Task: estimate the DFT-r2SCAN result for the (110) surface of LaPd$_3$S$_4$ [Pm$\bar{3}$n, No. 223] (outermost layer half a plane of PdS$_2$, subsurface Pd).
Answer: tensile surface stress averaged over directions 0.4 N/m

Q: What does DFT-r2SCAN give for the (0001) surface of YbCuPb [P6$_3$/mmc, No. 194] (outermost layer half a plane of Yb, subsurface CuPb)?
A: The tensile surface stress averaged over directions is 0.1 N/m.

Q: What does r²SCAN+rVV10 give for the (001) surface of AgHg$_2$AlSe$_4$ [I$\bar{4}$2m, No. 121] (outermost layer half a plane of Hg, subsurface 2 Se)?
A: The tensile surface stress averaged over directions is 0.4 N/m.

Task: estimate the r²SCAN+rVV10 result for the (101) surface of TlSe-type In$_{0.5}$Ga$_{0.5}$Se (outermost layer Se, subsurface InGa).
Answer: tensile surface stress averaged over directions -0.3 N/m

Q: What does DFT-r2SCAN give for the (101) surface of phi-AgIn2 [I4/mcm] (ending in In over Ag)?
A: The tensile surface stress averaged over directions is 1.1 N/m.

Q: What does DFT-r2SCAN give for the (110) surface of CaAg [Cmcm, No. 63] (outermost layer Ca, subsurface Ag)?
A: The tensile surface stress averaged over directions is 0.6 N/m.

Task: estimate the DFT-r2SCAN result for the (10$\bar{1}$0) surface of LaTiGe$_3$ [P6$_3$/mmc, No. 194] (outermost layer Ge, subsurface La).
Answer: tensile surface stress averaged over directions 2.0 N/m

Q: What does DFT-r2SCAN give for the (100) surface of Pd5InSe [P4/mmm] (ending in half a plane of Pd2In over Pd3Se)?
A: The tensile surface stress averaged over directions is 0.9 N/m.

Task: estimate the DFT-r2SCAN result for the (017) surface of Sr$_3$Ni$_4$Ge$_4$ [Immm, No. 71] (outermost layer Ni, subsurface Ni and Ge).
Answer: tensile surface stress averaged over directions 0.2 N/m

Q: What does DFT-r2SCAN give for the (100) surface of LaPt$_2$ZnSi [P4/nmm, No. 129] (outermost layer LaPt$_2$ZnSi, subsurface LaPt$_2$ZnSi)?
A: The tensile surface stress averaged over directions is 1.4 N/m.

Task: estimate the r²SCAN+rVV10 result for the (100) surface of altaite (PbTe) (outermost layer PbTe, subsurface PbTe).
Answer: tensile surface stress averaged over directions 0.1 N/m

Task: estimate the DFT-r2SCAN result for the (100) surface of NdNiGa$_2$ [Cmmm, No. 65] (outermost layer NdNiGa$_2$, subsurface NdNiGa$_2$).
Answer: tensile surface stress averaged over directions 1.4 N/m